Calculated properties

| crystal | symmetry | system | method | result |
|---|---|---|---|---|
| InGa2BSb3P | Cm | (010) biaxial strain, ε = +1% | PET-OMat-S (machine-learned potential) | energy relative to the unstrained cell 1.535 meV/atom; mean in-plane stress, positive in tension 0.970 GPa |
| Cd2Mg2SeS3 | C2 | - | PBEsol | bulk modulus 57 GPa |